DFT results

| Crystal | Symmetry | Case | Method | Remark | Result |
|---|---|---|---|---|---|
| single aluminum atom substituted into the platinum lattice 2.3 Å beneath the (111) face | - | - | rev-vdW-DF2 | this method missed its lab check on pure metals | substitution energy (Al taken from solid Al, Pt returned to solid Pt) -3.00 eV; segregation energy (from the like site 4.6 Å deep, negative if this site is favored) -0.15 eV |
| clean NiAl(110) slab | - | O atom (in C3NiO3; bonded to C; O-C 1.17 Å; one of 2 alike) of reacted Ni(CO)4 (split into C3NiO3 (on Al and Ni) and CO (on Ni)), adsorbed at a surface density of 1.08 × 10¹⁴ per cm² | r2SCAN+rVV10 | other products may be lower | height above the adsorbate-free surface's top heavy atom 2.8 Å |
| N_i at the Σ5(310)[001] STGB in L1_2 Al3Sc | - | with 0.95 solute atoms per square nanometre | r2SCAN | - | shortest N-Al distance 1.92 Å; shortest N-Sc distance 2.27 Å; expansion normal to the boundary, relative to the clean one 0.03 Å |
| surface-hydroxylated m-HfO2(-111) (2.3 OH_t and 2.3 OH_br per nm²) | - | surface O atom (bonded to H and Hf, and to Hf of the adsorbate; 0.1 Å above the adsorbate-free surface's top heavy atom) beside intact adsorbed HfF4, adsorbed at a surface density of 0.76 × 10¹⁴ per cm² | PBEsol ΔSCF on r2SCAN+rVV10 geometries | its lab check passed, but had no case like this | core-level O 1s binding energy (from the vacuum level of the adsorbate-free surface, calibrated to one measured line) 537.00 eV; core-level O 1s binding-energy shift (relative to the substrate's own line) 1.65 eV |
| trigonal silicon(IV) oxide (SiO2) | P3_121, no. 152 | α-quartz type, uniaxial deformation normal to (0001), no lateral cell relaxation | r2SCAN | - | strain energy (at 33% tensile strain) 626.2 meV/atom; strain energy (at 36% tensile strain) 754.6 meV/atom; strain energy (at 39% tensile strain) 892.1 meV/atom; strain energy (at 40.5% tensile strain) 964.3 meV/atom; strain energy (at 42% tensile strain) 1037.8 meV/atom; strain energy (at 42.8% tensile strain) 1074.6 meV/atom |
| interstitial H in amorphous Sn-Zn oxide (Sn:Zn = 1:2) | - | charge -1, as a hydroxyl whose O is bonded to Zn at 2.03 Å, Zn at 2.03 Å, Zn at 2.06 Å, with the next O 1.75 Å from H | r2SCAN | a learned potential made the glass; this method's wavenumbers just missed their lab check | harmonic O-H stretch wavenumber 3349 cm-1; O-H bond length 0.983 Å; Bader charge of H 0.61 e |
| pristine W(110) compared with an amorphous Si3N4 surface carrying 4.3 NH2 and 4.3 NH groups per nm² | - | initial uptake of HfI4 after the inhibitor trimethoxy(propyl)silane (100 Pa; a layer with a one-molecule gap in each cell wherever it stays), precursor partial pressure 10 Pa | transition-state theory on optB88-vdW//r2SCAN+rVV10 (no better than guessing on published processes) | r2SCAN+rVV10 missed its lab check on sticking probabilities; first steps on ideal surfaces, not a film's selectivity; one patch of a glass that a learned potential made; the slab has a lower form; this approach missed its lab check on selectivity | log10 of the uptake rate on W(110) over that on Si3N4 (150 °C) 0.0 |
| ZrCl4 adsorbed on GaN(0001) with OH on 3/4 of the top Ga atoms and H2O on the remaining 1/4 | - | adsorbed without dissociation, 0.95/nm² | HSE06-D3//r2SCAN+rVV10 | not checked against measurements; partly dissociated, with a bond stretched by over 18%; the slab has an unscreened polarization field; the surface is metastable, as it has a lower form; at best metastable, as a reacted form is lower in r2SCAN+rVV10 | adsorption energy (negative if bound) -2.10 eV |
| SiBCN glass (H atomic fraction 8%, model stoichiometry Si28B24N54C8H10) | - | reaction Si-C + NH3 → Si-NH2 + H-C of one molecule with one Si-C bond, single typical site: bond length 1.81 Å, Si under attack with 2 N and 2 C neighbors, departing C with 2 B and 2 Si neighbors and angles to the bond of 81°, 104° and 132° | r2SCAN on r2SCAN+rVV10 geometries | barely checked against measurements; the glass is a bond-switching model; other bonds change too; this glass's gap and easiest reactions may be those of defects; probably about 0.2 eV too low, to judge by coupled cluster on molecules; the attacked bond doesn't fully break | transition-state energy (relative to the free gas and the empty glass) 3.46 eV; activation barrier (from the molecule's lowest state beside the bond) 3.94 eV |
| amorphous In-Zn-O with In:Zn = 2:1 | - | Zn atom (bonded to 4 O; 3.43 Å from the defect) at an O vacancy holding one H (charge +1; as H on metal; the missing O was bonded to 2 In and 2 Zn; nearest metals In at 2.1 Å, Zn at 2.2 Å, Zn at 2.6 Å, In at 2.6 Å and Zn at 3.3 Å) | LAK on r2SCAN geometries | such values missed their lab check; a learned potential made the glass | quadrupole coupling C_Q of ⁶⁷Zn -25.4 MHz |
| LaF3 in its bulk form | P-3c1 | etch reaction LaF3(s) + N2H4(g) → LaF3(N2H4)(g) | ωB97M-V//r2SCAN+rVV10 | only r2SCAN+rVV10 has a lab check's verdict | overall reaction energy per atom removed 3.63 eV |
| Ru(0001)-adsorbed Si(CH3)3(N(C(CH3)(NCH3))(CH3)) | - | - | rev-vdW-DF2 | this method missed its lab check | adsorption energy (negative if bound) -2.07 eV; formation energy (against CH4(g), NH3(g), SiH4(g) and H2(g)) 2.88 eV |
| hexagonal Be5Sc | P6/mmm, no. 191 | structure optimized with r2SCAN | PBEsol + Boltzmann transport with a constant mean free path | the same calculation in r2SCAN missed its lab check | apparent carrier density from the size of the mean Hall coefficient at 295 K 4.08 ×10²² cm⁻³; Hall mobility at 295 K per nm of mean free path 1.30 cm²/(V s) |
| the gas-phase reaction Ir(EtCp)(chd) → Ir(EtCp) + chd | - | chd: 1,3-cyclohexadiene | r2SCAN-D4//PBE0-D3(BJ) | not checked against measurements | bond dissociation enthalpy at 298 K 450.4 kJ/mol |
| P substituting for Si at the (112)[1-10] symmetric tilt grain boundary in C11b MoSi2 | - | 1.22 solute atoms per nm² | r2SCAN | not checked against measurements | segregation energy from the same sort of site in bulk MoSi2 (negative if bound) (most stable site) -0.78 eV |
| Si(001)-(2×1) slab with the remaining surface sites passivated by hydrogen | - | band of the Si-Si stretch of SiH3 bonded to Si (one mode per cell) at the reacting site after the step Si2H6(g) → Si2H5* + H* (at the two atoms of one dimer (bare Si and bare Ge)), 2.4 nm² surface cell | r2SCAN+rVV10 | the product may have lower forms | harmonic wavenumber 441 cm-1 |
| the gas-phase dissociation GeH(vinyl) → Ge(vinyl) + H | - | - | ωB97M-V//ωB97X-D3(BJ) | not checked against measurements | bond dissociation energy at 0 K 2.94 eV |
| gaseous Sn(CH2Ph)Cl3 | - | name: (benzyl)trichlorotin | PBE0-D3(BJ)//ωB97X-D3(BJ) | not checked against measurements | vertical ionization energy 8.83 eV; adiabatic ionization energy 8.49 eV; vertical electron affinity 0.63 eV; adiabatic electron affinity 1.95 eV; anion vertical detachment energy 3.34 eV |
| a-InGaZnO4 at a low density of 5.53 g/cm³ | - | Ga atom (neighbours O at 1.79, 1.80, 1.89 and 1.93 Å; nearest metal In at 3.04 Å), quenched structure 5, no defects | HSE06 ΔSCF on r2SCAN geometries | not checked against measurements; a learned potential made the glass | core-level Ga 2p binding-energy shift (relative to its element's mean in the defect-free film) 0.50 eV |
| aqueous complex formation ([Zn(H2O)6]^2+ + C3H6NO3^- = [Zn(C3H6NO3)(H2O)4]^+ + 2 H2O) | - | ligand, in any protonation state: L-serinate | r2SCAN-D4/SMD//B3LYP-D4 with 12 explicit outer waters | the same calculation in ωB97M-V/SMD missed its lab check; the method's mean absolute error on like measurements is 1.9 log units | log10 of the binding constant at 25 °C 7.9 |
| Cl atom transfer from adsorbed SiCl3CH3 to the Si-terminated (112) surface of tetragonal WSi2, leaving SiCl2CH3* | - | - | rev-vdW-DF2 | - | Si-Cl distance in the transition state (breaking bond) 2.20 Å; magnitude of the transition state's imaginary frequency (rigid slab) 65 cm-1; net Bader charge on the adsorbate in the transition state -0.36 e; zero-point correction to the forward barrier -0.03 eV |
| AlMe3 adsorbed on bare anatase TiO2(101) | - | adsorbed without dissociation, 0.86/nm² | r2SCAN+rVV10 | - | shortest bond from adsorbate C to surface Ti 2.37 Å; shortest bond from adsorbate Al to surface O 1.82 Å; largest change in Al-C bond length on adsorption 0.159 Å |
| monoclinic hafnium zirconate (HfZrO4) | Pc, no. 7 | H interstitial, polar orthorhombic phase, Hf and Zr in alternate (001) planes, charge 0, spin 1/2, about C1 symmetry, nucleus: Zr with 7 O at 2.10 to 2.29 Å and 1 H at 2.56 Å, with the most spin | r2SCAN on HSE06 geometries | hardly checked against measurements for such a metal; this charge is never the stable one; much of the isotropic part may be the PAW potential's error; the isotropic part is numerically unsure by about 3 MHz; the orbital term is left out, and may be large; the isotropic part lacks core polarization; in a test radical the isotropic part was over 25% off the all-electron value | isotropic ⁹¹Zr hyperfine coupling a 34.0 MHz |
| the gas-phase reaction MoOCl4 + SiF(OH)(OSiH3)2 → Mo(OSiF(OSiH3)2)(OH)Cl4 | - | second reactant: a molecular model of a silanol beside a fluoride; surface modeled: silica | r2SCAN-D4//ωB97X-D3(BJ) | not checked against measurements | reaction enthalpy at 298 K 24.7 kJ/mol |